Computed values

Pt₇Mo (space group I4/mmm, #139)
functional: DFT (r2SCAN)
DOS within ~0.4 eV of E_F: 1.079 states/eV per atom

Ga₃AuV₁₂ (space group Pmmm, #47), neutral Ga monovacancy (v_Ga) (site 2 of 2), calculated in a cell of 32 atoms
functional: r2SCAN+SOC
DOS within ~0.4 eV of E_F: 1.207 states/eV per atom

PtRh₂Sc (space group P4/mmm, #123), Hf dopant on a Sc site (Hf_Sc), 1 in every 8 substituted
functional: hybrid DFT (HSE06)
DOS within ~0.4 eV of E_F: 0.582 states/eV per atom

Sn₂PtSc₆ (space group P31m, #157), neutral Sc monovacancy (V_Sc) (13-fold site), calculated in a cell of 27 atoms
functional: DFT-PBEsol
DOS within ~0.4 eV of E_F: 1.209 states/eV per atom

Pd₄Ru₄Sb₃As (space group P4̄3m, #215)
functional: DFT-PBEsol
DOS within ~0.4 eV of E_F: 0.578 states/eV per atom
VRH shear modulus G: 53.38 GPa
E_Hill: 145.2 GPa
largest normal-mode wavenumber at the simulation cell's Brillouin-zone center: 251.0 1/cm
formation energy referenced to the F4̄3m phases of RuPdSb and RuPdAs: 5.301 meV/atom
ν_H: 0.360

Mo₁₀Ta (space group C2/m, #12), neutral Mo monovacancy (V_Mo) (site 4 of 5), calculated in a cell of 33 atoms
functional: hybrid DFT (HSE06)
DOS within ~0.4 eV of E_F: 0.486 states/eV per atom

SnV₄Ta₃ (space group P4/mmm, #123), neutral vanadium-on-Ta antisite defect (site 1 of 3), calculated in a cell of 32 atoms
functional: MS-B86bl
DOS within ~0.4 eV of E_F: 1.148 states/eV per atom

Pt3ZrTeSe7 (space group P3m1), P substituting for Se (site 7 of 7), 1 in 21
functional: GFN1-xTB (tight binding)
remark: doubtful: it relaxed to a cell whose proportions differ from the given one's by over 8%
DOS within ~0.4 eV of E_F: 0.647 states/eV per atom

GaTi₂N MAX phase, In dopant on a Ti site (In_Ti), 1 in every 16 substituted
functional: DFT-PBEsol
DOS within ~0.4 eV of E_F: 0.442 states/eV per atom

Sn₂TaZrS₈ (space group P2/m, #10), In dopant on a Sn site (In_Sn) (site 2 of 2), 1 in every 4 substituted
functional: MGGAC
remark: doubtful: the average over energy may be far from the value at the Fermi level itself, and can even change the other way
DOS within ~0.4 eV of E_F: 0.307 states/eV per atom

VBa₂O₄ (space group P2₁/c, #14)
functional: DFT-PBEsol
DOS within ~0.4 eV of E_F: 0.359 states/eV per atom
spin polarization near E_F: 88.99 %
highest spin moment of any atom: 0.660 μB

Pt₄Rh₄Mo (space group I4/mmm, #139)
functional: r2SCAN+SOC
DOS within ~0.4 eV of E_F: 0.948 states/eV per atom

Al₂Cu₄TiSc (space group P4/mmm, #123), neutral Sc monovacancy (V_Sc), calculated in a cell of 32 atoms
functional: OFR2
DOS within ~0.4 eV of E_F: 0.421 states/eV per atom

Ga₂NiCoIr₂Hf₂ (space group P4̄m2, #115)
functional: TM
DOS within ~0.4 eV of E_F: 0.453 states/eV per atom
spin polarization near E_F: 26.35 %
highest spin moment of any atom: 1.214 μB

Sn₂Rh (space group I4/mcm, #140)
functional: mBEEF
DOS within ~0.4 eV of E_F: 0.362 states/eV per atom

AlB2-type ZrB₂ (space group P6/mmm, #191), Na dopant on a Zr site (Na_Zr), x_Na = 12.5%
functional: DFT (r2SCAN)
DOS within ~0.4 eV of E_F: 0.139 states/eV per atom

TiHf₂Se₄Te₂ (space group C2/m, #12), Sb dopant on a Hf site (Sb_Hf), 1 in every 6 substituted
functional: rVV10
DOS within ~0.4 eV of E_F: 0.336 states/eV per atom

CuPt₇ (space group Fm3̄m, #225), Ge dopant on a Cu site (Ge_Cu), 1 in every 4 substituted
functional: hybrid DFT (HSE06)
DOS within ~0.4 eV of E_F: 0.841 states/eV per atom

ScY₂MgC (space group P4/mmm, #123)
functional: WC
DOS within ~0.4 eV of E_F: 0.937 states/eV per atom

TaHf₂SSe₅, isolated sheet
functional: optB88-vdW
remark: doubtful
DOS within ~0.4 eV of E_F: 0.395 states/eV per atom

CaLa2In9 (space group P4/mmm), neutral La vacancy, 24-atom cell
functional: DFT-PBEsol
DOS within ~0.4 eV of E_F: 0.542 states/eV per atom

TiIr3O8 (space group R-3)
functional: MVS
DOS within ~0.4 eV of E_F: 0.461 states/eV per atom

Mo₃P (space group I4̄2m, #121), Se dopant on a P site (Se_P), x_Se = 25%
functional: vdW-DF
DOS within ~0.4 eV of E_F: 0.754 states/eV per atom

Ir₃Cr (space group Pm3̄m, #221)
functional: mTASK
remark: doubtful
DOS within ~0.4 eV of E_F: 0.673 states/eV per atom
spin polarization near E_F: 27.67 %
highest spin moment of any atom: 3.056 μB

NiAs-type TiS, In dopant on a Ti site (In_Ti), 1 in every 18 substituted
functional: hybrid DFT (HSE06)
DOS within ~0.4 eV of E_F: 0.339 states/eV per atom

beta-Nb₂C (space group P3̄1m, #162), In dopant on a Nb site (In_Nb), 1 in every 18 substituted
functional: hybrid DFT (HSE06)
DOS within ~0.4 eV of E_F: 0.333 states/eV per atom

NbTa₃P₄ (space group Pmm2, #25), neutral P monovacancy (V_P) (site 3 of 4), calculated in a cell of 32 atoms
functional: hybrid DFT (HSE06)
DOS within ~0.4 eV of E_F: 0.217 states/eV per atom

Al₄Co₃ (space group C2/m, #12)
functional: HISS
DOS within ~0.4 eV of E_F: 0.443 states/eV per atom

In₃AgAu₁₂ (space group Amm2, #38), neutral In-on-Au antisite defect (In_Au) (site 2 of 6), calculated in a cell of 32 atoms
functional: r2SCAN+SOC
DOS within ~0.4 eV of E_F: 0.293 states/eV per atom

Ba3Nb2O7 (space group I4/mmm), Fe substituting for Nb, 1 in 4
functional: hybrid DFT (HSE06)
DOS within ~0.4 eV of E_F: 0.084 states/eV per atom
spin polarization near E_F: -9.53 %
net spin magnetic moment per cell: 3.995 μB
highest spin moment of any atom: 3.620 μB

CoZrMg (space group Cmcm, #63), neutral Co monovacancy (V_Co), calculated in a cell of 36 atoms
functional: HSE12s
DOS within ~0.4 eV of E_F: 0.463 states/eV per atom

Au₇Mn (space group C2/m, #12), Mo dopant on a Mn site (Mo_Mn), 1 in every 4 substituted
functional: DFT-PBEsol
DOS within ~0.4 eV of E_F: 0.388 states/eV per atom
spin polarization near E_F: -8.99 %
net spin magnetic moment per cell: 13.97 μB
highest spin moment of any atom: 4.124 μB